Computed values

Compound  Symmetry  Case  Method  ¹⁷O nuclear quadrupole coupling e²Qq/h [MHz]  Spin-up minus spin-down electron count in the atom's Voronoi cell [electrons]
β-Ga2O3  No. 12  substitutional Pd impurity at the Ga site (PdGa), charge 0, spin 1/2, on the Ga site with 6 O at a mean 2.00 Å, about C1 symmetry, nucleus: O with 3 Ga at 1.85 to 2.02 Å and 1 Pd at 2.23 Å, 2.23 Å from the atom with the most spin  r²SCAN on HSE06 geometries  -2.40  0.124